La₃Li₄SbO₈ [I4mm] | SevenNet-0 (machine-learned potential) | E_form: -2.44 eV/atom
CuCoLa₂O₆ [R3̄] | BEEF-vdW | total magnetic moment per atom: 0.20 μ_B/atom
Hf₃ScN₂ [P3̄m1], Sc_Hf⁰ center, 36-atom supercell, elemental reference states | r²SCAN+D3(BJ) (remark: doubtful: it includes the strain energy of another functional's geometry) | formation energy E_f: -0.04 eV
Ga₂Pt₂Ba, film with its surfaces parallel to the (100) planes, thickness ≈ 9 Å, Sn substituted for the outermost Ga | r2SCAN | WF: 3.41 eV
TiCl₂, nanosheet | rMS-RPBEl | ionization potential (IP): 4.08 eV
Ag₃NO₃Se [R3c], Br_O center, substituted fraction x = 1/12 | GAM (remark: doubtful: it includes the strain energy of another functional's geometry) | substitution energy: 1.16 eV
W2Si [Fddd], (010) surface, 8.4 Å film | PBEsol | E_surf: 2.88 J/m2
K₂RbFrCl₄ [P2/m] | PET-MAD-S 1.6 (machine-learned potential) | E_form: -2.20 eV/atom
Nb2FeGa3 [P63/mmc], (10-10) surface, 4.4 Å film | SOGGA | WF: 4.05 eV
Fe₅B₂Si [I4/mcm], Pt_Si center, substituted fraction x = 1/4 | PBEsol (remark: doubtful: it relaxed to a cell whose proportions differ from the given one's by over 8%) | density of states within about 0.4 eV of the Fermi energy: 0.899 states/eV per atom | DOS spin polarization near E_F: -33.36 % | total magnetic moment per cell: 33.56 Bohr magnetons | maximum atom-resolved spin moment: 1.938 Bohr magnetons
SnRuLa₃ [P2₁/m] | PBEsol | compression modulus: 47 GPa
(100) Si₂GeSn surface [P2/m], 13.3-Å-thick slab passivated with hydrogen | r²SCAN+rVV10 | ionization potential (IP): 4.28 eV